Simulation summary

InGaZnO4 quenched into the amorphous state at 270 K ps⁻¹, O atom (neighbours Ga at 1.90 Å (which has 4 O), Ga at 1.91 Å (4 O), Zn at 2.11 Å (5 O), In at 2.27 Å (5 O)), defect-free, melt-quenched sample 7 | LAK ΔSCF on r2SCAN geometries (remark: not checked against measurements; a learned potential made the glass) | ΔE_B(O 1s) with respect to the pristine-film O average: 0.44 eV
β-Ga2O3 (C2/m), Au on Ga's site, charge 0, on the Ga site with 6 O at 1.94 to 2.07 Å, atom: O with 2 Ga at 1.79 to 1.86 Å, 2.5 Å from the defect | HSE06 ΔSCF on r2SCAN geometries (remark: such values missed their lab check) | O 1s core-level shift relative to the same site in the perfect crystal: -1.14 eV | ΔE_B(O 1s) relative to the perfect-crystal O site average: -1.37 eV